First-principles data

According to rVV10, rhombohedral Nb2Mo2O11 (R-3m) has an enthalpy of formation of -2.45 eV/atom.
At the PET-OMat-S (machine-learned potential) level, a sheet of VTeSe4 (C2/m) (1 layer) (remark: doubtful: it includes the strain energy of another functional's geometry) shows an enthalpy of formation of -0.29 eV/atom.
According to r²SCAN+D3(BJ)-ATM, tetragonal BaMgBiF (P4/nmm) has an enthalpy of formation of -2.11 eV/atom.
At the r2SCAN level, orthorhombic BeHgS2 (Pmn2_1) shows an enthalpy of formation of -0.68 eV/atom.
According to WC, tetragonal SrAu2Al2 (P4/nmm) (remark: doubtful: it includes the strain energy of another functional's geometry) has an enthalpy of formation of -0.70 eV/atom.
At the r2SCAN level, Ti2Al3Pt3 (Pmmn) shows an enthalpy of formation of -0.80 eV/atom.
According to r2SCAN, ZrTiZnGa (I-4m2) has an enthalpy of formation of -0.41 eV/atom.
According to r2SCAN, Ba4Pd2TeS (Imma) has an enthalpy of formation of -1.28 eV/atom.
At the r2SCAN level, Y3RuIn3Ge2 (P-62m) shows an enthalpy of formation of -0.74 eV/atom.
According to PET-MAD-S 1.6 (machine-learned potential), monoclinic Al2Ga4NP3As2 (Pm) has an enthalpy of formation of -0.48 eV/atom.
At the r2SCAN level, triclinic CdHg2SeO6 (P-1) shows an enthalpy of formation of -0.78 eV/atom.
At the r2SCAN level, tetragonal Ba2SrSnO (P4/mmm) shows an enthalpy of formation of -1.64 eV/atom.
At the r²SCAN+SOC level, monoclinic V2W5 (C2/m) (remark: doubtful: it includes the strain energy of another functional's geometry) shows an enthalpy of formation of -0.08 eV/atom.
At the PET-OMat-S (machine-learned potential) level, tetragonal Fe3Pt2Ni (P4/mmm) shows an enthalpy of formation of -0.15 eV/atom.
According to r²SCAN+rVV10, orthorhombic LaNi2SbC (Cmcm) has an enthalpy of formation of -0.40 eV/atom.
According to PBEsol, tetragonal Ti4Ag7Au (I4mm) has an enthalpy of formation of -0.06 eV/atom.
At the PBEsol level, cubic Mn4Co8Sn3Pb (Pm-3m) shows an enthalpy of formation of -0.03 eV/atom.
At the r2SCAN level, monoclinic Pb2SrCaTe4 (P2/m) shows an enthalpy of formation of -1.22 eV/atom.
According to mBEEF, orthorhombic ScZrTiNbC4 (Imma) (remark: doubtful: it includes the strain energy of another functional's geometry) has an enthalpy of formation of -0.76 eV/atom.
In the lab, Cu3Si (phase not stated) shows a formation enthalpy of -13.6 kJ/mol. At the HSE06 level, cubic Cu3Si (tricopper silicide) (Pm-3m) (remark: doubtful: it includes the strain energy of another functional's geometry) shows an enthalpy of formation of -0.03 eV/atom.
At the OFR2 level, trigonal Cs2PbCl6 (cesium hexachloroplumbate(IV)) (P-3m1) (remark: doubtful: it includes the strain energy of another functional's geometry) shows an enthalpy of formation of -1.48 eV/atom.
According to PET-MAD-S 1.6 (machine-learned potential), monoclinic RaN2 (C2/c) has an enthalpy of formation of -0.48 eV/atom.
At the rVV10 level, a free-standing 2D crystal of orthorhombic ZrSnSe4 (Cmc2_1) (1 layer thick) shows an enthalpy of formation of -0.70 eV/atom.
According to PET-MAD-S 1.6 (machine-learned potential), rhombohedral MgZr3 (R-3m) has an enthalpy of formation of 0.06 eV/atom.